Calculated properties

## cubic boron nitride(110) slab, 9.0 Å film
PBE results
electron affinity (EA): 4.35 eV
experimental value: BN (cubic, F-43m): electron affinity = -0.3 eV

## GaO₆SbSr₂(100) slab [#87], 8.3 Å film
r2SCAN+D3(BJ) results
ionisation energy: 6.21 eV

## CHfN₂Nb₂(001) slab [#71], 18.8 Å film
PBEsol results
γ_surf: 2.32 J m-2

## Cl₆CoSn [#146], free-standing 2D crystal, 2 layers
rev-vdW-DF2 results
D(E) averaged from about 0.2 eV below to about 0.2 eV above E_F: 0.822 states/eV per atom
degree of spin polarisation around E_F: -99.88 %
largest local spin magnetic moment μ_spin: 2.463 Bohr magnetons

## PTeAsSe2 [Cm], sheet, 1 layer
LDA results
remark: doubtful: the k-points may have missed a band edge, or a crossing of bands
ionisation energy: 4.69 eV

## BaPtSi₃(100) slab [#107], 4.4 Å film
r2SCAN results
work function φ: 3.57 eV

## lautite (AsCuS), neutral Cu-on-S antisite defect, 24-atom cell
PBEsol results
D(E) averaged from about 0.4 eV below to about 0.4 eV above E_F: 0.183 states/eV per atom

## NaTiO2 [R3m], neutral O vacancy (3-fold site), 28-atom cell, from the pure elements
MACE-MPA-0 (machine-learned potential) results
formation energy E_f: 5.91 eV

## skippenite (Bi2Se2Te) [R-3m], sheet, 2 layers
PBE+D3(BJ) results
mean NN distance: 2.945 Å
thickness d from the bottommost to the topmost atom: 16.98 Å
avg. interlayer spacing: 9.694 Å

## ordered GaSb₀.₇₅P₀.₂₅ [#215], Pb incorporated on the Ga sublattice, 1 in 16
LDA results
remark: doubtful: it includes the strain energy of another functional's geometry
substitutional energy: 1.31 eV

## tetragonal gamma-lithium aluminum oxide(001) slab, 9.4 Å film
PW91 results
ionisation energy: 6.39 eV

## Co₂Ni(0001) slab [#164], 18.0 Å film
vdW-DF2 results
remark: doubtful: it includes the strain energy of another functional's geometry
γ_surf: 1.90 J m-2